compound	space group	case	functional	remark	isotropic ⁷³Ge hyperfine coupling a [MHz]	axial ⁷³Ge hyperfine coupling b (A∥ = a + 2b) [MHz]
quartz (silicon(IV) oxide)	P3$_2$21	S$_{O}$–Ge$_{Si}$ complex, charge +1, spin 1/2, about C1 symmetry, nucleus: Ge with 3 O at 1.70 to 1.72 Å and 1 S at 2.25 Å, part of the defect, 2.25 Å from the atom with the most spin	PBEsol on HSE06 geometries	the isotropic part lacks core polarization	9.78	0.40
diamond-cubic Ge	Fd-3m	interstitial H, at the measured lattice, charge 0, spin 1/2, about D3d symmetry, nucleus: Ge with 4 Ge at 2.45 Å, 4.02 Å from the atom with the most spin, mean of 12 alike	PBEsol on HSE06 geometries	this charge is never the stable one; probably depends on the cell's size; the isotropic part lacks core polarization	-8.05	0.02
4H-SiC	P63mc	Al on Si's site next to Ge on Si's site, 4H polytype, charge 0, spin 1/2, on the hexagonal site of Si and the hexagonal site of Si, about C1 symmetry, nucleus: Ge with 4 C at 1.95 to 1.98 Å, part of the defect, 4.84 Å from the atom with the most spin	HSE06	probably depends on the cell's size; the isotropic part lacks core polarization	11.7	-1.86
rutile GeO2	P42/mnm	Cd on Ge's site, charge 0, spin 1, about D2h symmetry, nucleus: Ge with 6 O at 1.87 to 1.89 Å, 3.46 Å from the atom with the most spin, mean of 4 alike	HSE06	the isotropic part lacks core polarization	3.04	-0.08